DFT results

Crystal  Symmetry  Theory  Remark  Result
tetragonal barium scandium tin oxide BaSc$_{2}$Sn$_{2}$O  P4/mmm, No. 123  r2SCAN  -  number of electrons in occupied 5p states per Sn atom 3.4; occupied Sn 5p band center relative to the Fermi level -1.51 eV; number of electrons in occupied 2p states per O atom 5.0; occupied O 2p band center relative to the Fermi level -4.39 eV
Sr3PtO6  R-3  r2SCAN  -  volume dependence of the magnetic moment, ∂ln m/∂ln V 0.01; hydrostatic bulk modulus 95.6 GPa
triclinic C$_{7}$H$_{7}$ClN$_{4}$O  P$\bar{1}$, No. 2  r2SCAN+rVV10  -  minimum carbon–hydrogen bond distance d$_{min}$ 1.08 Å; minimum N–N interatomic distance 1.30 Å; minimum carbon–oxygen bond distance d$_{min}$ 1.33 Å; minimum carbon–nitrogen bond distance d$_{min}$ 1.34 Å; minimum C–C interatomic distance 1.36 Å; minimum carbon–chlorine bond distance d$_{min}$ 1.72 Å
orthorhombic calcium nickel osmium oxide CaNiOs$_{2}$O$_{8}$  Cmmm, No. 65  HSE06  -  computed smallest direct band-gap energy E$_{g}$,dir 1.03 eV
Li4Y3BiSe8  R-3m  r2SCAN  -  electron density-of-states effective mass 1.0 m0; effective DOS N$_{c}$ (T = 300 K) 2.6e+19 cm⁻³; energy separation to the next conduction band 0.00 eV; hole eff. mass 0.73 m0; hole density-of-states effective mass 2.3 m0; N$_{v}$ at 300 K 8.6e+19 cm⁻³
MgHf2O5  Cmcm  r2SCAN  -  effective mass of holes in the c direction 0.49 m0; hole effective mass along the b axis 5.0 m0; hole effective mass along the a axis 13 m0
rhombohedral cesium potassium chloride CsKCl$_{2}$  R$\bar{3}$m, No. 166  r2SCAN+rVV10  -  number of electrons in occupied 5p states per Cs atom 6.0; Cs 5p-band center vs. VBM (occupied states) -5.91 eV; number of electrons in occupied 3p states per K atom 6.0; K 3p-band center vs. VBM (occupied states) -10.84 eV; number of electrons in occupied 3p states per Cl atom 5.8; Cl 3p-band center vs. VBM (occupied states) -0.36 eV
trigonal LaCrPoO$_{6}$  P$\bar{3}$1c, No. 163  r2SCAN  -  largest magnetic moment from the spin density integrated over an atomic sphere 2.14 μB
orthorhombic barium strontium molybdenum oxide Ba$_{3}$Sr$_{5}$Mo$_{8}$O$_{24}$  P222, No. 16  HSE06  -  magnitude of the largest Mo magnetic moment within atomic spheres 0.95 μB
orthorhombic Rh$_{3}$Au$_{2}$Bi$_{8}$ intermetallic  Cmmm, No. 65  r2SCAN+rVV10  -  number of electrons in occupied 4d states per Rh atom 8.5; occupied Rh 4d band center relative to the Fermi level -2.20 eV; number of electrons in occupied 5d states per Au atom 9.7; occupied Au 5d band center relative to the Fermi level -4.71 eV; number of electrons in occupied 6s states per Bi atom 1.9; occupied Bi 6s band center relative to the Fermi level -10.91 eV
orthorhombic neodymium cobalt germanide NdCoGe$_{2}$  Cmcm, No. 63  r2SCAN  -  plasma frequency ω$_{p}$ 2.88 eV; RMS Fermi velocity 3.94 ×10⁵ m/s; bulk resistivity × electron mean free path 25.6 ×10⁻¹⁶ Ω m²; ω$_{p}$,min 1.99 eV; maximum Drude plasma frequency 3.62 eV; ρλ product along the best axis 17.7 ×10⁻¹⁶ Ω m²
cubic AuErNi4  F-43m, cubic  r2SCAN  -  Er local moment (4f moments not included) -0.06 μB; Ni local moment (4f moments not included) 0.40 μB
monoclinic LaAu$_{3}$Zn$_{9}$ intermetallic  C2/m, No. 12  r2SCAN  -  interband imaginary permittivity ε″ at 0.5 eV 170; interband imaginary permittivity ε″ at 0.75 eV 80; interband imaginary permittivity ε″ at 1 eV 42; interband imaginary permittivity ε″ at 1.25 eV 33; interband imaginary permittivity ε″ at 1.5 eV 25; interband imaginary permittivity ε″ at 2 eV 17
tetragonal PmAsO$_{4}$  I4$_{1}$/amd, No. 141  r2SCAN shifted to the HSE06 gap  -  long-wavelength refractive index 1.79; high-frequency dielectric constant 3.21; 589 nm refractive index 1.81; long-wavelength birefringence 0.082; birefringence at a wavelength of 589 nm 0.085; Abbe number (ν$_{d}$) 55
tetragonal MgHfIr$_{4}$Zn$_{2}$ intermetallic  P4/mmm, No. 123  r2SCAN  -  wavelength of the dip in reflectivity 650 nm; reflectance R(λ$_{dip}$) 47 %
RuRhGaGe  F-43m  r2SCAN  -  minimum rhodium–gallium bond distance d$_{min}$ 2.61 Å; minimum rhodium–germanium bond distance d$_{min}$ 2.61 Å; minimum ruthenium–gallium bond distance d$_{min}$ 2.61 Å
tetragonal TiAgZn intermetallic  P4/nmm, No. 129  r2SCAN  -  interband imaginary permittivity ε″ at 3 eV 13; interband imaginary permittivity ε″ at 5 eV 6.2
orthorhombic Be$_{4}$H$_{7}$Cl  Pmn2$_{1}$, No. 31  r2SCAN  -  E$_{f}$ -0.26 eV/atom
triclinic Ag2BaCl8Ru  P-1, triclinic  r2SCAN+rVV10  -  E$_{f}$ -1.28 eV/atom
orthorhombic scandium copper silicide Sc$_{3}$Cu$_{4}$Si$_{4}$  Immm, No. 71  r2SCAN  -  K$_{0}$ 129 GPa
tetragonal La$_{5}$MgAg$_{4}$ intermetallic  P4/mmm, No. 123  r2SCAN  -  shear elastic modulus 16.7 GPa; Young modulus 45.0 GPa; negative ratio of transverse to axial strain 0.35; ρ 6.71 g/cm³; hydrostatic bulk modulus 48.5 GPa; universal anisotropy index A^U 1.2
orthorhombic zirconium carbide Zr$_{3}$C$_{2}$  Fddd, No. 70  r2SCAN  metallic, and in good metals electrons carry most of the heat  Pugh's ratio B/G 1.45; speed of sound (longitudinal) 7.04 km s⁻¹; shear wave velocity 4.22 km s⁻¹; Debye velocity 4.67 km s⁻¹; Debye temperature θ$_{D}$ 554 K; κ$_{min}$ 1.4 W m⁻¹ K⁻¹
orthorhombic lead cadmium zinc oxide PbCdZnO$_{4}$  Imma, No. 74  r2SCAN  -  number of electrons in occupied 3d states per Zn atom 9.9; Zn 3d-band center vs. VBM (occupied states) -4.69 eV; number of electrons in occupied 2p states per O atom 5.1; O 2p-band center vs. VBM (occupied states) -2.42 eV
Mg2Ir  Cmcm  r2SCAN  -  spectral width of the hyperbolic regime 0.00 eV; avg. Im ε$_{inter}$ for λ from 800 to 2500 nm 19